Computed values

crystal	space group	system	theory	result
Mg2PtRhCu4	I4/mmm	-	PBEsol+SOC	computed bandgap energy 0.00 eV
α-TiAu	-	+2.4% uniaxial deformation along [001], cell otherwise fixed	HSE06	frequency of the lowest Γ-point optical mode (negative values denote imaginary frequencies) 98.39 1/cm
BaSiP2O8	C2/m	-	r2SCAN	smallest first-neighbour distance of barium 2.765 Å; maximum first-shell Ba–neighbour separation r_max 2.973 Å
ZrS2 (zirconium disulfide)	No. 166	+3% equibiaxial strain in (0001)	r²SCAN0	computed minimum direct energy gap 3.150 eV